Relaxed structures from a DFT study of Au on Al's site in AlN (P63mc)

They can include metastable forms, forms that only their symmetry keeps from distorting, and reference structures, such as a clean host or a free molecule. Many lattices were held, and may come from another functional. Learned potentials proposed many of the starting structures, and made any amorphous part.

A supercell with the defect (79 Al, 1 Au and 80 N atoms, net moment 2 μB), relaxed in HSE06:
160
Lattice="-12.4285 0 0 6.2142 -5.3817 9.9579 -1.5536 13.4542 0" pbc="T T T"
Al -12.468 1.812 0.014
Al -9.29 1.806 0.013
Al -6.209 1.798 -0.001
Al -3.116 1.804 0
Al -7.76 4.484 0.001
Al -4.663 4.483 0
Al -9.312 7.154 0.002
Al -6.213 7.174 -0.001
Al -3.116 7.163 0
Al -10.838 9.83 0.001
Al -1.58 9.838 0.003
Al -9.253 12.562 0.012
Al -6.212 12.564 0.007
Al -3.172 12.571 0.014
N -7.754 -0.896 1.911
N -4.66 -0.891 1.908
N -1.567 -0.893 1.911
N -9.319 1.792 1.906
N -6.215 1.792 1.901
N -3.108 1.795 1.902
N -0.006 1.796 1.908
N -10.877 4.48 1.898
N -7.766 4.481 1.902
N -4.661 4.482 1.901
N -1.555 4.486 1.898
N -9.319 7.167 1.902
N -6.213 7.173 1.902
N -3.109 7.171 1.901
N 0 7.179 1.895
N -10.868 9.863 1.9
N -7.765 9.866 1.901
N -4.663 9.868 1.901
N -1.557 9.866 1.9
N -10.876 -0.9 2.113
Al -10.878 0.929 2.518
Al -7.765 0.896 2.499
Al -4.661 0.9 2.495
Al -1.558 0.898 2.501
Al -9.321 3.591 2.49
Al -6.213 3.585 2.488
Al -3.106 3.589 2.489
Al -0.004 3.593 2.493
Al -10.877 6.277 2.483
Al -7.765 6.275 2.49
Al -4.661 6.275 2.489
Al -1.551 6.28 2.484
Al -9.316 8.963 2.484
Al -6.213 8.967 2.488
Al -3.111 8.966 2.484
Al 0.001 8.974 2.488
Al -10.838 11.644 2.515
Al -1.59 11.647 2.517
Al -7.758 11.659 2.495
Al -4.669 11.661 2.497
N -9.31 -1.799 4.411
N -6.212 -1.792 4.393
N -3.11 -1.792 4.393
N -0.013 -1.799 4.412
N -7.768 0.898 4.397
N -4.661 0.898 4.395
N -1.553 0.897 4.398
N 1.552 0.91 4.412
N -9.324 3.587 4.387
N -6.214 3.584 4.384
N -3.103 3.586 4.386
N -0.001 3.589 4.392
N -7.767 6.277 4.391
N -4.659 6.276 4.39
N -1.549 6.277 4.38
N 1.55 6.276 4.38
N -9.323 8.97 4.379
N -6.214 8.966 4.394
N -3.105 8.971 4.379
N 0 8.972 4.387
Al -7.762 -0.895 4.989
Al -4.661 -0.897 4.984
Al -1.56 -0.896 4.99
Al 1.553 -0.898 4.974
Al -9.319 1.798 4.989
Al -6.213 1.794 4.983
Al -3.107 1.794 4.983
Al -0.005 1.799 4.991
Al -7.768 4.478 4.97
Al -4.659 4.476 4.969
Al -1.554 4.487 4.98
Al 1.553 4.486 4.98
Al -9.329 7.177 4.962
Al -6.213 7.169 4.976
Al -3.098 7.178 4.962
Al 0 7.176 4.974
Al -7.774 9.867 4.968
Al -4.655 9.867 4.969
Al -1.554 9.861 4.985
Al 1.554 9.861 4.984
N -3.086 7.186 6.849
N -6.226 -3.586 6.862
N -3.098 -3.587 6.864
N 0.002 -3.589 6.882
N 3.104 -3.587 6.881
N -7.767 -0.895 6.886
N -4.661 -0.902 6.885
N -1.555 -0.898 6.886
N 1.553 -0.897 6.877
N -6.213 1.792 6.883
N -3.106 1.787 6.88
N -0.002 1.795 6.887
N 3.107 1.792 6.884
N -7.77 4.472 6.864
N -4.656 4.467 6.86
N -1.553 4.486 6.881
N 1.554 4.486 6.881
N -9.339 7.186 6.85
N -6.211 7.163 6.894
N 0.001 7.179 6.87
Al -7.805 6.27 7.433
Al -4.616 6.263 7.435
Al -6.217 8.982 7.42
Al -6.217 -1.796 7.47
Al -3.105 -1.797 7.471
Al 0.002 -1.794 7.466
Al 3.105 -1.792 7.466
Al -7.768 0.899 7.471
Al -4.659 0.895 7.47
Al -1.553 0.895 7.473
Al 1.552 0.895 7.468
Al -6.212 3.591 7.463
Al -3.103 3.581 7.471
Al 0 3.59 7.473
Al 3.104 3.585 7.471
Al -1.546 6.282 7.47
Al 1.548 6.283 7.469
Al -3.103 8.967 7.463
Al 0 8.968 7.469
Al 3.101 8.969 7.463
N -4.672 -4.291 9.301
N -4.388 6.159 9.288
N 4.409 6.185 9.296
N -1.543 -4.484 9.367
N 1.554 -4.479 9.37
N 4.644 -4.479 9.367
N -6.227 -1.782 9.369
N -3.099 -1.786 9.371
N 0.002 -1.795 9.369
N 3.104 -1.788 9.368
N -4.661 0.893 9.371
N -1.546 0.888 9.372
N 1.549 0.889 9.369
N 4.659 0.903 9.371
N -3.081 3.548 9.369
N -6.212 3.598 9.367
N 0.003 3.582 9.371
N 3.088 3.562 9.37
N -1.507 6.28 9.369
N 1.517 6.281 9.368
Au -6.193 7.065 9.901
Al -4.664 -0.902 9.956
Al 4.654 -0.888 9.956
Al -6.213 1.796 9.953
Al -1.547 4.485 9.953
Al 1.549 4.489 9.954

A supercell with the defect (79 Al, 1 Au and 80 N atoms), relaxed in HSE06:
160
Lattice="-12.4285 0 0 6.2142 -5.3817 9.9579 -1.5536 13.4542 0" pbc="T T T"
Al -12.469 1.852 0.004
Al -9.281 1.851 0.004
Al -7.744 4.503 0.009
Al -4.665 4.481 0.008
Al -1.573 4.504 0.002
Al -9.304 7.144 0.007
Al -6.209 7.178 0.007
Al -3.127 7.151 0.009
Al -10.847 9.799 0.005
Al -1.583 9.801 0.004
Al -9.267 12.56 0.004
Al -6.214 12.565 0.005
Al -3.162 12.562 0.004
N -10.874 -0.895 1.888
N -7.751 -0.891 1.902
N -4.661 -0.891 1.906
N -1.569 -0.89 1.902
N -9.304 1.808 1.901
N -6.21 1.795 1.899
N -3.111 1.797 1.899
N -0.016 1.808 1.901
N -10.876 4.479 1.897
N -7.757 4.492 1.915
N -4.662 4.486 1.913
N -1.561 4.488 1.903
N -9.312 7.159 1.914
N -6.211 7.174 1.915
N -3.117 7.163 1.915
N -0.002 7.165 1.899
N -10.871 9.841 1.903
N -1.558 9.842 1.902
N -7.763 9.862 1.909
N -4.664 9.865 1.909
Al -10.875 0.943 2.452
Al -7.761 0.9 2.49
Al -4.66 0.9 2.493
Al -1.56 0.902 2.489
Al -9.317 3.599 2.49
Al -6.211 3.584 2.496
Al -3.108 3.588 2.494
Al -0.006 3.6 2.492
Al -10.875 6.271 2.487
Al -7.757 6.279 2.513
Al -4.668 6.276 2.513
Al -1.556 6.276 2.494
Al -9.314 8.956 2.489
Al -6.213 8.964 2.504
Al -3.115 8.959 2.491
Al 0 8.957 2.488
Al -10.838 11.636 2.451
Al -1.59 11.637 2.451
Al -7.759 11.66 2.491
Al -4.669 11.661 2.491
N -9.329 -1.791 4.355
N -6.213 -1.793 4.388
N -3.107 -1.793 4.388
N 0.007 -1.791 4.355
N -7.767 0.898 4.387
N -4.66 0.896 4.393
N -1.554 0.899 4.386
N 1.552 0.89 4.356
N -9.324 3.589 4.388
N -6.214 3.581 4.392
N -3.105 3.586 4.391
N 0 3.59 4.392
N -7.756 6.283 4.429
N -4.672 6.281 4.429
N -1.553 6.275 4.391
N 1.552 6.275 4.386
N -9.323 8.969 4.386
N -6.214 8.958 4.423
N -3.106 8.969 4.387
N -0.001 8.966 4.386
Al -7.772 -0.896 4.966
Al -4.66 -0.898 4.983
Al -1.55 -0.895 4.966
Al 1.553 -0.897 4.967
Al -9.323 1.791 4.967
Al -6.214 1.788 4.983
Al -3.106 1.791 4.982
Al 0 1.793 4.969
Al -7.768 4.471 4.982
Al -4.66 4.47 4.984
Al -1.554 4.483 4.986
Al 1.553 4.485 4.984
Al -9.331 7.178 4.979
Al -6.214 7.176 5.032
Al -3.098 7.178 4.981
Al 0 7.173 4.978
Al -7.777 9.871 4.977
Al -4.652 9.872 4.979
Al -1.55 9.867 4.967
Al 1.55 9.867 4.966
N -6.231 -3.575 6.866
N -3.09 -3.575 6.867
N 0.003 -3.582 6.868
N 3.103 -3.581 6.867
N -7.779 -0.895 6.865
N -4.659 -0.902 6.882
N -1.541 -0.895 6.865
N 1.552 -0.898 6.864
N -6.215 1.782 6.881
N -3.102 1.781 6.878
N 0.006 1.793 6.87
N 3.098 1.784 6.865
N -7.771 4.458 6.87
N -4.657 4.457 6.872
N -1.554 4.482 6.886
N 1.554 4.485 6.883
N -9.339 7.183 6.868
N -3.09 7.182 6.869
N 0 7.179 6.872
N -6.214 7.176 7.057
Al -6.226 -1.781 7.47
Al -3.094 -1.781 7.472
Al 0.003 -1.793 7.466
Al 3.103 -1.791 7.465
Al -7.776 0.895 7.464
Al -4.658 0.893 7.473
Al -1.544 0.894 7.466
Al 1.551 0.892 7.468
Al -6.215 3.576 7.471
Al -3.099 3.57 7.481
Al 0.002 3.585 7.474
Al 3.098 3.571 7.476
Al -7.837 6.235 7.482
Al -4.593 6.234 7.484
Al -1.542 6.278 7.477
Al 1.543 6.28 7.477
Al -3.101 8.973 7.465
Al 0 8.972 7.461
Al 3.101 8.974 7.464
Al -6.214 9.053 7.48
N -4.661 -4.151 9.329
N -4.389 6.109 9.331
N 4.387 6.11 9.328
N -1.543 -4.478 9.365
N 1.554 -4.479 9.363
N 4.649 -4.476 9.364
N 0.006 -1.794 9.369
N 3.099 -1.788 9.367
N -6.248 -1.741 9.365
N -3.071 -1.741 9.369
N -4.657 0.894 9.372
N -1.532 0.896 9.367
N 1.543 0.881 9.369
N 4.646 0.904 9.366
N -3.076 3.531 9.377
N 3.074 3.534 9.373
N -6.215 3.569 9.369
N 0.003 3.582 9.372
N -1.512 6.277 9.372
N 1.512 6.28 9.372
Au -6.214 7.189 9.787
Al 0.007 -3.584 9.955
Al 3.099 -3.58 9.955
Al -4.661 -0.901 9.95
Al -6.217 1.778 9.954
Al -1.55 4.481 9.957
Al 1.551 4.485 9.956
